First-principles data

transition-state theory on CCSD(T)//PBE0-D3(BJ) predicts that the gas-phase reaction Ta(NtBu)Et3 → Ta(NtBu)HEt2 + C2H4 (remark: not checked against measurements; the saddle lies below the separated products) has a log10 of the high-pressure rate constant in s⁻¹ (200 °C) of -0.6, a log10 of the high-pressure rate constant in s⁻¹ (300 °C) of 1.8 and a log10 of the high-pressure rate constant in s⁻¹ (400 °C) of 3.4.
transition-state theory on r2SCAN-D4//PBE0-D3(BJ) predicts that the gas-phase reaction InH2(OMe) → InH + MeOH (remark: not checked against measurements) has a log10 of the high-pressure rate constant in s⁻¹ (200 °C) of -4.5, a log10 of the high-pressure rate constant in s⁻¹ (300 °C) of -1.3 and a log10 of the high-pressure rate constant in s⁻¹ (400 °C) of 0.9.
transition-state theory on CCSD(T)//PBE0-D3(BJ) predicts that the gas-phase reaction Ga(OMe)3 → GaH(OMe)2 + HCHO (remark: not checked against measurements) has a log10 of the high-pressure rate constant in s⁻¹ (200 °C) of -6.6, a log10 of the high-pressure rate constant in s⁻¹ (300 °C) of -3.0 and a log10 of the high-pressure rate constant in s⁻¹ (400 °C) of -0.6.
transition-state theory on ωB97M(2)//PBE0-D3(BJ) gives the gas-phase reaction TiCp(OiPr)3 → TiCp(OH)(OiPr)2 + propene (remark: not checked against measurements) a log10 of the high-pressure rate constant in s⁻¹ (200 °C) of -13.6, a log10 of the high-pressure rate constant in s⁻¹ (300 °C) of -8.9 and a log10 of the high-pressure rate constant in s⁻¹ (400 °C) of -5.5.
transition-state theory on r2SCAN-D4//PBE0-D3(BJ) predicts that the gas-phase reaction SeH(vinyl) → Se + C2H4 (remark: not checked against measurements; the saddle lies below the separated products; the products need a change of spin) has a log10 of the high-pressure rate constant in s⁻¹ (200 °C) of -4.9, a log10 of the high-pressure rate constant in s⁻¹ (300 °C) of -1.7 and a log10 of the high-pressure rate constant in s⁻¹ (400 °C) of 0.6.
transition-state theory on r2SCAN-D4//PBE0-D3(BJ) predicts that the gas-phase reaction Al(NiPr2)3 → AlH(NiPr2)2 + iPrN=CMe2 (remark: not checked against measurements; the saddle lies below the separated products) has a log10 of the high-pressure rate constant in s⁻¹ (200 °C) of -1.0, a log10 of the high-pressure rate constant in s⁻¹ (300 °C) of 1.4 and a log10 of the high-pressure rate constant in s⁻¹ (400 °C) of 3.1.
transition-state theory on ωB97M(2)//PBE0-D3(BJ) predicts that the gas-phase reaction Pt(MeCp)HMe2 → Pt(MeCp)Me + CH4 (remark: not checked against measurements; the saddle lies below the separated products; a ground state's spin is unsure) has a log10 of the high-pressure rate constant in s⁻¹ (200 °C) of 5.3, a log10 of the high-pressure rate constant in s⁻¹ (300 °C) of 6.7 and a log10 of the high-pressure rate constant in s⁻¹ (400 °C) of 7.7.
transition-state theory on ωB97M-V//PBE0-D3(BJ) predicts that the gas-phase reaction W(OEt)6 → W(OH)(OEt)5 + C2H4 (remark: not checked against measurements) has a log10 of the high-pressure rate constant in s⁻¹ (200 °C) of -14.6, a log10 of the high-pressure rate constant in s⁻¹ (300 °C) of -9.6 and a log10 of the high-pressure rate constant in s⁻¹ (400 °C) of -6.1.
transition-state theory on CCSD(T)//PBE0-D3(BJ) predicts that the gas-phase reaction SeH(NHtBu) → SeH(NH2) + Me2C=CH2 (remark: not checked against measurements) has a log10 of the high-pressure rate constant in s⁻¹ (200 °C) of -15.4, a log10 of the high-pressure rate constant in s⁻¹ (300 °C) of -10.3 and a log10 of the high-pressure rate constant in s⁻¹ (400 °C) of -6.7.
transition-state theory on PBE0-D3(BJ) gives the gas-phase reaction Be(OiPr)2 → Be(OH)(OiPr) + propene (remark: not checked against measurements) a log10 of the high-pressure rate constant in s⁻¹ (200 °C) of -15.4, a log10 of the high-pressure rate constant in s⁻¹ (300 °C) of -10.3 and a log10 of the high-pressure rate constant in s⁻¹ (400 °C) of -6.7.
transition-state theory on PBE0-D3(BJ) gives the gas-phase reaction SbH2(OH) → SbH + H2O (remark: not checked against measurements; the products need a change of spin) a log10 of the high-pressure rate constant in s⁻¹ (200 °C) of -8.4, a log10 of the high-pressure rate constant in s⁻¹ (300 °C) of -4.6 and a log10 of the high-pressure rate constant in s⁻¹ (400 °C) of -1.9.
transition-state theory on PBE0-D3(BJ) predicts that the gas-phase reaction Sn(tBu)Cl3 → SnHCl3 + Me2C=CH2 (remark: not checked against measurements) has a log10 of the high-pressure rate constant in s⁻¹ (200 °C) of -21.1, a log10 of the high-pressure rate constant in s⁻¹ (300 °C) of -15.1 and a log10 of the high-pressure rate constant in s⁻¹ (400 °C) of -10.8.